Computed values

r2SCAN ΔSCF on r2SCAN+rVV10 geometries run on Si(100)-(2×1), with one OH and one H on each dimer, and every OH on the same side of the row, C atom (in C5H2F6O2; bonded to 2 C and O) of reacted hexafluoroacetylacetone (enol) (inserted into a surface Si-Si bond), coverage 0.85 per nm² (remark: its lab check passed, but had no case like this; other products may be lower; less sure, as electrons probably drifted into a level that the hole pulls down) finished: core-level C 1s binding energy (from the vacuum level of the adsorbate-free surface, calibrated to one measured line) = 291.30 eV
RPBE//r2SCAN+rVV10 run on rearranged clean β-Si₃N₄(0001) following N → 3 F substitution at 2.0 sites/nm², 1.50 nm² cell (remark: a rebuilt layer, which a real surface needn't reach) finished: shift of the vacuum level from the unmodified surface (against the potential deep in the slab) = 0.71 eV
r2SCAN+rVV10 run on SiO₂ with an amorphous structure, reaction Si-O + HCl → Si-Cl + H-O of one molecule with one Si-O bond, at one 1.61 Å bond picked as typical, with the attacked Si bonded to 4 O, and the leaving O to 2 Si at an angle of 158° to the bond (remark: a learned potential made the glass) finished: zero-point correction to the energy of the molecule beside the bond before it reacts (relative to the free gas and the empty glass) = 0.06 eV, zero-point correction to the reaction energy (from the free gas and the empty glass) = 0.14 eV
B2GP-PLYP-D3(BJ)//ωB97X-D3(BJ) run on Cl⁺ fragment ion production via e⁻ + ScCl₂(SH) → ScCl(SH) + Cl⁺ + 2e⁻ in the gas phase (remark: not checked against measurements) finished: thermochemical threshold energy at 0 K = 18.15 eV
transition-state theory on rev-vdW-DF2//r2SCAN+rVV10 run on amorphous HfO₂ with 6.7 OH/nm², tetrakis(dimethylamido)hafnium adsorbed on a full inhibitor layer of chlorotrimethylsilane (bound by SiMe3Cl + H* → SiC3H9* + HCl; 2.5 per nm²), less one molecule per cell,, 1.19 nm² cell (remark: not checked against measurements; one patch of a glass that a learned potential made; with estimated vibrations) finished: Arrhenius activation energy of molecular desorption (250 °C) = 0.80 eV, log10 of the rate constant of molecular desorption in s⁻¹ (150 °C) = 9.5, log10 of the rate constant of molecular desorption in s⁻¹ (250 °C) = 11.3, log10 of the rate constant of molecular desorption in s⁻¹ (350 °C) = 12.6
RPBE//rev-vdW-DF2 run on adsorbed OH on Mo(110) (cyclopentadienyl precoverage 2.3 nm⁻²), 1.75 nm² cell (remark: the same calculation in rev-vdW-DF2 missed its lab check on clean surfaces) finished: formation energy (against H2O(g) and H2(g)) = -0.60 eV
RPBE on rescaled r2SCAN geometries run on NiSi (Pnma), freestanding 1.79-nm-thick (100)-oriented thin film, 28 atomic layers, both faces Si-terminated and cut 0.87 Å above the next Ni layer finished: density of states at the Fermi level = 0.492 states/(eV atom)
harmonic transition-state theory on optB88-vdW//rev-vdW-DF2 run on the reaction RhO(cod)* → Rh(cod)* + O* on Rh(211), cod: 1,5-cyclooctadiene (remark: the same calculation in rev-vdW-DF2 missed its lab check on barriers) finished: log10 of the forward rate constant in s⁻¹ (200 °C) = 10.4, log10 of the forward rate constant in s⁻¹ (300 °C) = 10.9, log10 of the forward rate constant in s⁻¹ (400 °C) = 11.2, log10 of the backward rate constant in s⁻¹ (300 °C, per site at unit coverages) = 6.9
r²SCAN run on Ru (P6₃/mmc), W impurity (remark: this method missed its lab check on differences between solutes) finished: equilibrium activation energy of diffusion by vacancies, from its most stable site = 5.15 eV
HSE06-D3(BJ) on r2SCAN+rVV10 geometries run on R-type WS₂ homobilayer with AbA AbA stacking, at -1% biaxial strain, sites lettered from the bottom, anions in capitals (remark: not checked against measurements; sensitive to the layer spacing, which this method didn't relax) finished: energy relative to AbA BcB stacking = 119.35 meV per unit cell
harmonic transition-state theory on optB88-vdW//rev-vdW-DF2 run on the reaction BHCl2* → BCl2* + H* on W(110) (remark: the same calculation in rev-vdW-DF2 missed its lab check on barriers) finished: log10 of the forward rate constant in s⁻¹ (200 °C) = 8.8, log10 of the forward rate constant in s⁻¹ (300 °C) = 9.7, log10 of the forward rate constant in s⁻¹ (400 °C) = 10.4, log10 of the backward rate constant in s⁻¹ (300 °C, per site at unit coverages) = 9.9, log10 of the reaction probability per collision from the gas (300 °C) = 0.0
ωB97M-V//ωB97X-D3(BJ) run on reaction SbF₄⁺(g) → SbF₃(g) + F⁺(g) (remark: not checked against measurements) finished: dissociation energy at 0 K = 9.10 eV
r2SCAN with HSE06 band edges run on ZrO2 (P42/nmc), interstitial Co (remark: a lower state may be missing) finished: zero phonon line (hole capture at charge +1) = 3.08 eV, relaxation energy (hole capture at charge +1) = 0.87 eV, mean phonon energy (hole capture at charge +1) = 54 meV, lower bound on the Huang Rhys factor (hole capture at charge +1) = 16.2, classical barrier to nonradiative capture (hole capture at charge +1) = 1.40 eV, emission width at 300 K (hole capture at charge +1) = 0.58 eV
ωB97M-V//ωB97X-D3(BJ) run on MoF₅ + SiH₂Cl₂ → MoClF₄ + SiH₂ClF (gas-phase ligand exchange) finished: Eckart tunneling factor at the highest transition state (100 °C) = 1, Eckart tunneling factor at the highest transition state (200 °C) = 1, Eckart tunneling factor at the highest transition state (300 °C) = 1, Eckart tunneling factor at the highest transition state (400 °C) = 1
RPBE on r2SCAN+rVV10 geometries run on wurtzite Al₀.₆₇Sc₀.₃₃N(0001) capacitor with short-circuited Pt(111) electrodes, 8 cation planes thick, ordered alloy with zigzag chains of the rarer cation, fcc Pt strained to fit the film, abrupt single-domain model, with 1/3 N removed and 1/3 O added for each outermost cation at its top interface, polarized away from the top interface (remark: not checked against measurements) finished: out-of-plane electric field in the film (negative if it opposes the polarization) = 1.0 MV/cm
HSE06 on r2SCAN geometries run on glassy InGaZnO₄, O atom (neighbours Zn at 1.89 Å (which has 4 O), Ga at 1.97 Å (6 O), In at 2.19 Å (6 O), In at 2.34 Å (7 O); 2.52 Å from the defect) at interstitial H (charge 0; as H on metal; nearest metals Zn at 1.8 Å, Zn at 2.3 Å, In at 3.2 Å, Ga at 3.2 Å and In at 3.3 Å) (remark: a learned potential made the glass; the structure isn't a minimum in HSE06; this form is never the stable one in HSE06) finished: net s spin on the atom (in its PAW sphere) = 0.004 electrons, net p spin on the atom (in its PAW sphere) = 0.096 electrons
ωB97M-V/SMD//B3LYP-D4 run on the first intermediate in the aqueous cleavage of the Ge-O bond of Ge(OH)2F-OSiH3 (a cluster model of SiGe's oxide) by HF, 3 further explicit waters, etchant at 1 mol/L, associative path; at this point: adduct finished: Ge-O Wiberg bond order (bond to the leaving group) = 0.72, intrinsic atomic orbital charge on the central Ge = 1.81 e, intrinsic atomic orbital charge on the leaving O = -0.98 e
r2SCAN+rVV10 run on short-circuited SrRuO₃/BaTiO₃/SrRuO₃ (001) capacitor with a tetragonal P4mm film and SrO-terminated electrodes, 17 cation planes thick, ending in TiO2, at -2.2% biaxial strain, cubic perovskite SrRuO3 strained to fit the film, abrupt single-domain model, at the interface that the polarization points away from (remark: not checked against measurements) finished: areal density of contacts from the film's Ti to the electrode's O = 6.6 per nm², shortest length of contacts from the film's Ti to the electrode's O = 2.08 Å, mean length of contacts from the film's Ti to the electrode's O = 2.08 Å, areal density of contacts from the film's O to the electrode's Sr = 26.6 per nm², shortest length of contacts from the film's O to the electrode's Sr = 2.65 Å, mean length of contacts from the film's O to the electrode's Sr = 2.65 Å
ωB97M-V//ωB97X-D3(BJ) run on gaseous GaMe(SH), name: methyl(sulfanyl)gallium finished: Ga 4s share of the extra electron's orbital in the relaxed anion = 34 %, Ga 4p share of the extra electron's orbital in the relaxed anion = 28 %, C 2p share of the extra electron's orbital in the relaxed anion = 14 %, S 3p share of the extra electron's orbital in the relaxed anion = 12 %, share of the extra electron's orbital in the relaxed anion that lies outside the free atoms' occupied shells = 7 %, root-mean-square radius of the extra electron's orbital in the relaxed anion = 2.2 Å
PBEsol on r2SCAN+rVV10 geometries run on substitutional Y_Hf defect at the (010) 180° domain wall of Pca2_1 Hf₀.₅Zr₀.₅O₂, with the tetragonal pattern kept and the polar layers in register, cations ordered in planes that alternate along c, at +1% biaxial strain across the polar axis, charge -1, defect at (0, 0, 0) of the non-polar parent's cell, one defect per 53 Å² of wall, wall moving with oxygen staying in its cation tetrahedron (remark: not checked against measurements) finished: barrier for the same area of wall without the defect = 0.179 eV
HSE06+rVV10 on r2SCAN+rVV10 geometries run on single Re adatom on a free-standing pristine 1H-MoS₂ monolayer (remark: the same calculation in r2SCAN+rVV10 missed its lab check; the top is a crossing of two electronic states; a second code binds it more weakly) finished: energy relative to the free atom (at the transition state for passing through) = -0.38 eV
B2GP-PLYP-D3(BJ)//ωB97X-D3(BJ) run on gaseous Ru(allyl)I(CO), name: (allyl)(carbonyl)iodoruthenium (remark: not checked against measurements) finished: vertical ionization energy = 8.42 eV, adiabatic ionization energy = 8.11 eV, adiabatic electron affinity = 1.81 eV
r2SCAN+rVV10 run on monoclinic P21/c HfO₂ doped with 6.25% Ce on the cation sites, clamped to the polar phase's (111) plane at +1% biaxial strain, in its own lowest orientation, one quasi-random Hf30Ce2O64 cell (remark: the monoclinic phase is strongly distorted) finished: density = 9.672 g/cm³, effective polar phonon frequency = 222 cm-1
r2SCAN+rVV10//rev-vdW-DF2 run on the reaction Ir(C2H4)Cl2* → IrCl2* + C2H4* on Ir(111) (remark: the same calculation in rev-vdW-DF2 missed its lab check) finished: activation barrier from the adsorbed reactant = 0.50 eV